Calculated properties

crystal, symmetry, method, volume [Å³/atom]
In2Ti2Ta2N3 (indium titanium tantalum nitride), No. 166, DFT-r2SCAN, 13.6
BaYbS2, R-3m, r2SCAN+rVV10, 26.3